First-principles data

rMS-RPBEl run on L12-ordered CoPt₃, substitutional titanium impurity at the platinum site, site fraction 1/24 (remark: doubtful: the cells may be in different spin or electronic states, so their differences needn't come from the stated change) finished: N(E) within ~0.4 eV of EF = 0.829 states/eV per atom, spin polarization around the Fermi energy = -27.17 %, total spin magnetic moment of the cell = 20.9 μ_B, largest local magnetic moment (spin contribution) = 2.204 μ_B